Simulation summary

DFT-r2SCAN gives Sr2Cu3Ga (space group Fmmm) an absorptive part of the interband relative permittivity at 3 eV of 5.6 and an absorptive part of the interband relative permittivity at 5 eV of 2.7.